First-principles data

Pt5Rh3 (I4/mmm) by DFT (PBE) => heat of formation -0.01 eV/atom
orthorhombic Cr$_{2}$SiO$_{4}$ (Fdd2, no. 43), B atom occupying a Si lattice site ($\mathrm{B_{Si}}$), 1 in every 4 substituted by DFT (PBE) => total magnetization of the cell 0.999 μ_B, maximum spin magnetic moment on a single atom 3.540 μ_B
ZnTe (F-43m), (110) surface, 15.3 Å film by PET-MAD-S 1.6+D3(BJ) (machine-learned potential) => γ$_{surf}$ 0.49 J/m² [experiment: surface energy 0.56 J/m² ((110) face, fracture energy, fracture experiments)]
tetragonal CoAgAl (I4mm, no. 107), (100)-oriented surface, d$_{slab}$ = 4.4 Å by MACE-MPA-0 (machine-learned potential) => γ$_{surf}$ 1.51 J/m²
monoclinic GeSi$_{2}$N$_{4}$ (Pm, no. 6), neutral Ge vacancy ($\mathrm{V_{Ge}}$) (site 2 of 2), periodic cell with 28 atoms by DFT (PBEsol) (remark: doubtful) => maximum spin magnetic moment on a single atom 0.673 μ_B
tetragonal ordered Mg$_{0.5}$Zn$_{0.5}$O (P4/mmm, no. 123) by DFT-LDA (remark: doubtful: it includes the strain energy of another functional's geometry) => ΔE$_{mix}$ vs. Fm-3m MgO and Fm-3m ZnO -7.525 meV atom⁻¹
monoclinic MoSSe (Cm, no. 8), atomically thin sheet, 4 layers thick by PBE+D3(BJ) (remark: doubtful) => ionization potential (IP) 5.10 eV
TaNbCN (P3m1) by PET-OMAD-S (machine-learned potential) => heat of formation -1.00 eV/atom
rhombohedral BiI$_{3}$ (R-3, no. 148), atomically thin sheet, 1-layer by MACE-MPA-0+D3(BJ) (machine-learned potential) => cleaving energy 0.20 J/m²
MnP-type CoP by DFT-LDA (remark: doubtful: it includes the strain energy of another functional's geometry) => heat of formation -0.76 eV/atom [experiment: formation enthalpy -34 kcal/mol (298 K)]
PtPdNi2Si3Ge (Pm) by DFT (PBEsol) => electronic density of states near the Fermi level (within about 0.4 eV) 0.309 states/eV per atom, ΔE$_{mix}$ vs. Pm PtPdNi$_{2}$Ge$_{4}$ and Pm PtPdNi$_{2}$Si$_{4}$ 1.996 meV atom⁻¹
orthorhombic NbMo$_{3}$S$_{8}$ (Pmm2, no. 25), neutral S vacancy ($\mathrm{V_{S}}$) (site 2 of 4), periodic cell with 24 atoms by r2SCAN+D3(BJ) => electronic density of states near the Fermi level (within about 0.4 eV) 0.307 states/eV per atom
monoclinic Ag$_{3}$In$_{2}$BiO$_{6}$ (C2/m, no. 12), (010)-oriented surface, d$_{slab}$ = 15.3 Å by vdW-DF-cx => CBM depth below vacuum 3.48 eV
tetragonal SiO$_{2}$ (I-4m2, no. 119), neutral O vacancy ($\mathrm{V_{O}}$) (site 3 of 3), 30-atom cell, O-rich growth conditions by RPBE (remark: doubtful: it includes the strain energy of another functional's geometry) => E$_{form}$ 4.81 eV
alpha-LiSiNO by HSE06 hybrid DFT => calculated largest energy gap near the Fermi level 6.895 eV, calculated gap between the highest occupied and lowest unoccupied levels 6.895 eV
Mg6SeTe5 (P3m1), Bi substituting for Te (site 2 of 5), 20% Bi by DFT (PBE) => length of lattice vector a 4.493 angstrom, lattice constant c 23.00 angstrom, doped-site bond distance d$_{avg}$, averaged over the 4 nearest neighbours 2.966 angstrom, volume change per atom 1.141 %
monoclinic ordered Hf$_{0.2}$Ti$_{0.8}$N (C2/m, no. 12) by DFT-LDA => electronic density of states near the Fermi level (within about 0.4 eV) 0.392 states/eV per atom
orthorhombic Sn$_{2}$CGe (Pmn2$_{1}$, no. 31), (100)-oriented surface, d$_{slab}$ = 5.8 Å by DFT-LDA => electronic density of states near the Fermi level (within about 0.2 eV) 0.643 states/eV per atom
tetragonal SrCaPBr (P4/mmm, no. 123) by HSE03 => calculated largest energy gap near the Fermi level 0.273 eV, calculated gap between the highest occupied and lowest unoccupied levels 0.273 eV
cubic Sn$_{2}$FeTaO$_{6}$ (Fm-3m, no. 225) by DFT (PBE) (remark: not the ground state) => maximum spin magnetic moment on a single atom 3.978 μ_B, electronic density of states near the Fermi level (within about 0.4 eV) 0.184 states/eV per atom, spin polarization near E$_{F}$ -5.25 %
In2Ga2SbP3 (Cmm2) by PBEsol+D3(BJ)-ATM => aggregate compressional wave velocity V$_{P}$ 4.788 km/s, isotropic aggregate V$_{S}$ 2.604 km/s, θ$_{D}$^el 299.7 K
monoclinic Ge$_{9}$Si$_{5}$ (Cm, no. 8), In atom occupying a Si lattice site ($\mathrm{In_{Si}}$) (site 2 of 5), 1 in every 15 substituted by DFT (PBEsol) => length of lattice vector a 6.884 angstrom, lattice parameter b 3.974 angstrom, lattice constant c 22.76 angstrom, doped-site bond distance d$_{avg}$, averaged over the 4 nearest neighbours 2.566 angstrom, volume change per atom 1.256 %
monoclinic ordered Ge$_{0.2}$Si$_{0.8}$ (Cm, no. 8) by r2SCAN meta-GGA => length of lattice vector a 6.712 angstrom, lattice parameter b 3.875 angstrom, lattice constant c 15.97 angstrom
CdHgSSe (Pmm2), neutral Se-on-Hg antisite, 32-atom cell, from the pure elements by DFT (PBEsol) => E$_{form}$ 1.79 eV